Simulation summary

MnAg2Cs2Cl6 (No. 12); r2SCAN+U+rVV10; hole mass (along b): 2.1 m_e; hole mass (at 8° from a): 3.8 m_e; hole mass (at 8° from the normal to the ab plane): 41 m_e
Mn3CoLi4O8 (No. 12); r2SCAN+U; hole mass (along b): 1.3 m_e; hole mass (at 17° from the normal to the ab plane): 1.7 m_e; hole mass (at 17° from a): 4.7 m_e
ThCe2Ca3P6 (No. 12); r2SCAN+rVV10; hole mass (at 2° from the normal to the ab plane): 1.3 m_e; hole mass (across that direction): 1.2 m_e
AlInCaF6 (No. 149); r2SCAN meta-GGA; hole mass (in the ab plane): 2.3 m_e; hole mass (along c): 1.9 m_e